Computed values

YScSi2O7 (C2), +3.6% biaxial strain in the (001) plane / PBEsol / lowest Γ-point phonon frequency excluding acoustic modes (imaginary reported as negative) 110.7 cm^-1 / mean high-frequency relative permittivity 3.485 / static refractive index n(0) averaged over directions 1.867